First-principles data

crystal, symmetry, case, method, average lateral strain [%]
Mo2WS2Te4, P3m1, -1% uniaxial strain along [11-20], r2SCAN+D3(BJ), 0.185
InIr2Y, P63/mmc, +4.5% uniaxial strain along [1-100], DFT-r2SCAN, -1.758
Ga4Al2PSb5, P3m1, +0.75% uniaxial strain along [1-100], DFT-r2SCAN, -0.152
NiAs-type niobium(II) sulfide, P63/mmc, -1.5% uniaxial strain along [11-20], DFT-r2SCAN, 0.499
α-cristobalite GeO2, P41212, -1.6% uniaxial strain along [110], DFT-PBEsol, 0.335
Ni5PdPtCo, P4/mmm, -0.5% uniaxial strain along [110], DFT-PBEsol, 0.168
Nb3B2, P4/mbm, +1% uniaxial strain along [110], DFT-r2SCAN, -0.231
NbTi3C2N2, R3m, -1.5% uniaxial strain along [11-20], DFT-r2SCAN, 0.350
Sn2LaCsO6, P4/mmm, -1% uniaxial strain along [001], DFT-r2SCAN, 0.254
Ga2Al2N3As, P3m1, -1.2% uniaxial strain along [0001], DFT-r2SCAN, 0.332
1T-TiSe2, P-3m1, +0.75% uniaxial strain along [11-20], r2SCAN+D3(BJ), -0.181
Ru2MoNb3, P4/mmm, -1.5% uniaxial strain along [001], DFT-r2SCAN, 0.445